Benchmark for tetragonal antiperovskite Mn3GeN

Net moment. Calculations give 0.32 μB/atom with PBE. In the lab it is 0.158 μB (saturation moment per atom, T4 tetragonal, approximate, extrapolated to 0 K and infinite field).